DFT results

Task: estimate the r2SCAN+D3(BJ) result for a neutral V_P center (site 6 of 6) in Ga₇P₆Sb in R3m (42-atom cell, from the pure elements).
Answer: defect formation energy 3.63 eV

Task: estimate the HSE result for Be₂CdS₃ in Cc.
Answer: energy of formation -0.97 eV/atom

Q: What does HSE12s give for Ag₂HgS₄Si in Pmn2₁?
A: The median energy of the optical transitions is 6.708 eV.

Q: What does HSE give for a (110)-oriented slab of AlCo₂Si (about 8 Å thick (on the ordered crystal's own axes), with In for the outermost Al) (remark: doubtful)?
A: The work function is 4.36 eV.

Q: What does GGA-PBEsol give for a neutral P-on-Nb antisite (site 2 of 5) in Ta3Nb5P8 in Cm (32-atom cell)?
A: The density of states within about 0.4 eV of the Fermi level is 0.348 states/eV per atom.

Task: estimate the r2SCAN+SOC result for S substituting for P (next to 3 Nb and 3 Ti) in TiNb3C2P2 in P3m1 (1 in 8) (remark: doubtful: it includes the strain energy of another functional's geometry).
Answer: substitution energy -0.58 eV

Q: What does r2SCAN+D3(BJ) give for a 2D slab of PtS₄Se₂Sn₂ in Cm (2 layers)?
A: The mean electron mass is 1.34 m_e.

Task: estimate the PET-OMat-S+D3(BJ) (machine-learned potential) result for GeH₃Rb in P2₁/m.
Answer: elastic Debye temperature 218.9 K

Q: What does r2SCAN+rVV10 give for substitutional vanadium on the zirconium site in a sheet of Hf₂S₄Se₂Zr (1 in 4)?
A: The ionization energy is 6.39 eV.

Q: What does HSE give for a LaSiZn(112̄0) slab in P6̄m2 (16.7 Å film)?
A: The computed band gap is 0.00 eV.

Task: estimate the HSE result for a Pd₅V(100) slab in Cmmm (7.7 Å film).
Answer: computed band gap 0.00 eV

Q: What does r²SCAN give for NbNi₂Sn in Fm3̄m?
A: The energy of formation is -0.20 eV/atom.